Calculations on wolframite-type NiMoO4 (P2/c) with HSEsol (remark: not the ground state) yield a volume of 10.3 Å³ per atom.
Calculations on Ba₂SrSO₆ (Fm3̄m, cubic) with DFT (PBEsol) yield a density of 6.048 g/cm³, a mean distance to the nearest neighbour of 2.002 Å, a lattice constant a of 8.136 Å and a mean distance from the S site to its 6 nearest neighbours of 1.694 Å.
With DFT (PBEsol), we obtain for Mn₂CuMoO₆ (R3, rhombohedral) a density of 5.988 g/cm³, a mean distance to the nearest neighbour of 1.930 Å, a lattice constant a of 4.985 Å, a lattice constant c of 14.12 Å and a mean distance from the Cu site to its 6 nearest neighbours of 2.155 Å.
Calculations on RbK₂Cu₃Cl₆ (C2/m, monoclinic) with DFT-LDA (remark: doubtful: it includes the strain energy of another functional's geometry) yield an energy of mixing from KCuCl2 and RbCuCl2 in the R-3m structure of 0.380 meV/atom.
With HSE06 hybrid DFT, we obtain for Li₂SnGeSe₃S (Cm, monoclinic) (+0.8% biaxial strain in the (100) plane) a calculated smallest direct gap of 2.321 eV.
With DFT (PBEsol), we obtain for LaYGeSe (R3m, rhombohedral) (remark: without LO-TO splitting) a highest zone-center phonon of 190 cm⁻¹.
With PET-MAD-S 1.6 (machine-learned potential), we obtain for SnGe3Te8 (P-4) (remark: doubtful: it relaxed to a cell whose proportions differ from the given one's by over 8%) a volume of 36.2 Å³ per atom.
With r2SCAN meta-GGA, we obtain for Cu₂HgGeS₃Te (Cm, monoclinic) a highest zone-centre vibration of the computed cell of 350.8 cm⁻¹.